## scheelite SrWO4 (space group I41/a), -4.5% biaxial strain in the (001) plane
DFT-r2SCAN results
hole mass (harmonic mean over directions): 2.201 m_e
mean in-plane stress, positive in tension: -8.342 GPa